Simulation summary

V<sub>3</sub>CrFe<sub>2</sub> (No. 123) / r2SCAN / modulus of elasticity in shear 93 GPa / modulus of elasticity 220 GPa